Simulation summary

a model fitted to full electron-phonon transport (PBEsol, on bands fitted to HSE06's, with spin-orbit coupling) run on CaMg2Sb2 (P-3m1) finished: best power factor with holes, as a mean over directions, by a model fitted to full matrix elements = 6.6 μW/(cm K²)
a model fitted to full electron-phonon transport (PBEsol, on bands fitted to HSE06's, with spin-orbit coupling) run on copper aluminum disulfide (CuAlS2) (P-4m2), carriers: holes finished: best power factor with holes, as a mean over directions, by a model fitted to full matrix elements = 19 μW/(cm K²)
a model fitted to full electron-phonon transport (PBEsol, on bands fitted to HSE06's, with spin-orbit coupling) run on Rb2Ag2SnTe4 (Fmm2) finished: best power factor with holes, as a mean over directions, by a model fitted to full matrix elements = 8.8 μW/(cm K²), best power factor with electrons, as a mean over directions, by a model fitted to full matrix elements = 5.7 μW/(cm K²)
a model fitted to full electron-phonon transport (PBEsol, on bands fitted to HSE06's, with spin-orbit coupling) run on Zn2SnS4 (I-4), carriers: holes finished: best power factor with holes, as a mean over directions, by a model fitted to full matrix elements = 9.4 μW/(cm K²)
a model fitted to full electron-phonon transport (PBEsol, on bands fitted to HSE06's) run on ScInO3 (R-3) finished: best power factor with holes, as a mean over directions, by a model fitted to full matrix elements = 16 μW/(cm K²), best power factor with electrons, as a mean over directions, by a model fitted to full matrix elements = 5.1 μW/(cm K²)
a model fitted to full electron-phonon transport (PBEsol, on bands fitted to HSE06's) run on ordered CuGa0.5Al0.5O2 (P-3m1) finished: best power factor with holes, as a mean over directions, by a model fitted to full matrix elements = 56 μW/(cm K²)
a model fitted to full electron-phonon transport (PBEsol, on bands fitted to HSE06's, with spin-orbit coupling) run on ordered Rb0.5Na0.5TaO3 (P4/mmm) finished: best power factor with holes, as a mean over directions, by a model fitted to full matrix elements = 12 μW/(cm K²)
a model fitted to full electron-phonon transport (PBEsol, on bands fitted to HSE06's, with spin-orbit coupling) run on K3Ag3P2 (R-3m) finished: best power factor with holes, as a mean over directions, by a model fitted to full matrix elements = 8.0 μW/(cm K²)